Calculated properties

An interstitial cobalt atom (Co<sub>i</sub>) in baddeleyite-type HfO<sub>2</sub> (charge +1, spin 1, about Ci symmetry, nucleus: O with 1 Co at 2.04 Å and 3 Hf at 2.11 to 2.15 Å, 2.04 Å from the atom with the most spin, mean of 2 alike) was studied in r2SCAN on HSE06 geometries, where its ¹⁷O NQCC equals 1.89 MHz and its site spin magnetisation (Voronoi-cell integration) equals 0.030 electrons.